Calculated properties

non-crystalline ZrO₂ layer over a non-crystalline Al₂O₃ underlayer, O atom (bonded to 3 Zr at 2.02 to 2.25 Å; 4.0 Å from the defect's centre; 4.8 Å into the amorphous ZrO2 from the interface) at interstitial H (charge -1; 2.0 Å into the amorphous ZrO2 from the interface) in a stack; HSE06 ΔSCF (remark: atoms' shifts narrowly missed their lab check; one small model of the interface); O 1s BE shift (reference: mean peak position inside the amorphous ZrO₂, defect absent): -0.28 eV
p(2×1)-O/W(110) (0.5 ML, threefold hollow), Cl atom (bonded to 3 W of the surface) of the adsorbed product of the step TiCl4 → TiCl3* + Cl*, adsorbed at a surface density of 0.88 × 10¹⁴ per cm²; r2SCAN on r2SCAN+rVV10 geometries (remark: the product may have lower forms); net Bader charge of the chlorine atom in the ground state: -0.55 e; final-state partial charge on Cl from Bader analysis, including the charge of the core hole: -0.04 e; adsorbate's uptake of Bader electrons in response to core ionisation (overstates the charge transfer): 0.55
zincblende gallium monoarsenide, Se-O pair (Se_{As}–O_{As}), charge +1, spin 1/2, about Cs symmetry, nucleus: Se with 4 Ga at 2.54 to 2.58 Å, part of the defect, 2.58 Å from the atom with the most spin; DD-PBE0 on HSE06 geometries (remark: this charge is never the stable one); net spin within the atom's Voronoi cell: 0.052 electrons
H2O adsorbed on Ir(111) precovered with 7.8 Cl per nm², 1.03 nm² cell; optB88-vdW//rev-vdW-DF2 (remark: the same calculation in rev-vdW-DF2 missed its lab check on clean surfaces; the layer rearranges into a higher form than its reference, and a lower one may exist; the search may have missed a lower arrangement of the layer); Ead (negative = bound): -0.87 eV; ΔE_ads relative to the clean surface (positive = weaker adsorption): -0.34 eV